Nb-Rh compound NbRh8 in I4/mmm, no. 139 / PBEsol / density of states within about 0.2 eV of the Fermi level: 1.124 states/eV per atom
Ta2IrO6 (tantalum iridium oxide) in P-3m1, no. 164 / rMS-RPBEl / density of states within about 0.2 eV of the Fermi level: 0.498 states/eV per atom